r2SCAN with HSE06 band edges gives the a-HfO<sub>2</sub>/Mo<sub>3</sub>Ru interface (remark: a learned potential made the glass; doubtful) a Schottky barrier to the valence band of 3.979 eV.
r2SCAN with HSE06 band edges predicts that the a-ZrO<sub>2</sub>/Sb<sub>3</sub>Mo interface (remark: a learned potential made the glass; doubtful) has a Schottky barrier to the valence band of 3.267 eV.